Computed values

## O₆SiSnZn₂ (R3)
rigid-ion Morse (force field) results
K0: 159 GPa

## GeSi₃ (C2)
Tersoff (force field) results
mixing energy relative to Ge and Si in the P43212 structure: 21.92 meV/atom

## GeHf₂ (101) surface (I4/mcm), t_film = 10.3 Å
PBEsol results
specific surface energy: 2.19 J/m²

## CTaTi (P3m1)
PET-OMat-S (machine-learned potential) results
remark: without LO-TO splitting
top zone-centre optical mode: 614 cm-1